DFT results

Pt at the Σ13 (510)[001] symmetric tilt grain boundary in bcc Mo, one solute atom per 0.76 nm² by RPBE (remark: the same calculation in r2SCAN missed its lab check) -> segregation energy at the most stable site, relative to a substitutional site in bulk Mo (negative = favorable segregation) -1.00 eV
tin at the coincidence-lattice interface between the (001) faces of Mo and TiN, substitutional on Mo (3.0 Å from the interface plane, one solute per 0.79 nm²), 8:9 commensurate cells, misorientation 45°, TiN strains -0.7% and -0.7% by r²SCAN (remark: not checked against measurements; an idealized interface, with no sites tried inside the TiN) -> solute segregation energy, referenced to a substitutional site in bulk Mo (negative values favour segregation) -0.44 eV